DFT results

Zr3Ti3Te4 (Amm2) (-1% uniaxial strain along [100]) was studied in r2SCAN+D3(BJ), where its longest Ti bond length in the first coordination shell equals 3.595 Å and its average lateral strain equals 0.172 %. orthorhombic Ti2Cr (Cmcm, #63) (+2.4% uniaxial strain along [010]) was studied in r2SCAN, where its longest Ti bond length in the first coordination shell equals 3.053 Å and its average lateral strain equals -0.795 %. Within r2SCAN, orthorhombic TiRh5 (Cmmm, #65) (at 10 GPa) is found to have a longest Ti bond length in the first coordination shell of 2.674 Å and a relative change in volume ΔV/V0 of -3.484 %. orthorhombic Ti5Te (Cmmm, #65) (at 8 GPa) was studied in PBEsol, where its longest Ti bond length in the first coordination shell equals 3.065 Å and its relative change in volume ΔV/V0 equals -6.062 %. Within r2SCAN, Ti3GaC (Cmcm) is found to have a longest Ti bond length in the first coordination shell of 2.143 Å. Within HSE06, orthorhombic HfTi2SiO8 (Cmm2, #35) (at 6 GPa) is found to have a longest Ti bond length in the first coordination shell of 2.017 Å and a relative change in volume ΔV/V0 of -2.299 %. Within r2SCAN, C54 TiSi2 (Fddd) (-1.2% uniaxial strain along [001]) is found to have a longest Ti bond length in the first coordination shell of 2.771 Å and an average lateral strain of 0.223 %. Ti2MoAlN2 (Imm2) (at 4 GPa) was studied in r2SCAN, where its longest Ti bond length in the first coordination shell equals 2.085 Å and its relative change in volume ΔV/V0 equals -2.083 %. Within r2SCAN+D3(BJ), TiMoReS6 (Cm) (at 1.5 GPa) is found to have a longest Ti bond length in the first coordination shell of 2.438 Å and a relative change in volume ΔV/V0 of -3.028 %. orthorhombic HfTi2V6Mn3 (Immm, #71) (-1.2% biaxial strain in the (001) plane) was studied in r2SCAN, where its longest Ti bond length in the first coordination shell equals 3.024 Å and its strain perpendicular to the (001) plane equals 0.928 %. Within PBEsol, monoclinic Cs2TiF4Cl2 (C2/m, #12) (at 2 GPa) is found to have a longest Ti bond length in the first coordination shell of 1.857 Å and a relative change in volume ΔV/V0 of -21.64 %. monoclinic Ti4Co7Ni (P2/m, #10) (at 10 GPa) was studied in r2SCAN, where its longest Ti bond length in the first coordination shell equals 2.824 Å and its relative change in volume ΔV/V0 equals -3.993 %. Within r2SCAN, orthorhombic Be4ZrTi (Immm, #71) (+0.5% biaxial strain in the (001) plane) is found to have a longest Ti bond length in the first coordination shell of 3.082 Å and a strain perpendicular to the (001) plane of -0.235 %. C54 TiGe2 (Fddd, #70) was studied in r2SCAN, where its longest Ti bond length in the first coordination shell equals 2.913 Å. Within r2SCAN, orthorhombic Ti2VMoN2 (Imm2, #44) (-2% uniaxial strain along [001]) is found to have a longest Ti bond length in the first coordination shell of 2.134 Å and an average lateral strain of 0.522 %. Ti2ZnGe3 (Amm2) (-2% biaxial strain in the (100) plane) was studied in r2SCAN, where its longest Ti bond length in the first coordination shell equals 3.200 Å and its strain perpendicular to the (100) plane equals 1.403 %.